We ran r2SCAN+rVV10 on a single Mo adatom on the Cu(100) surface whose outermost layer is one-quarter Al (remark: the added element's arrangement is assumed) and found that its nearest-neighbour distance to Cu at the preferred adsorption site is 2.58 Å, its had at the global-minimum site (zero at the clean surface's outermost atom) is 1.85 Å, its Bader charge in the most favourable adsorption site is 0.11 e and its adatom spin moment magnitude (Hirshfeld) at the preferred adsorption site is 3.91 μ_B.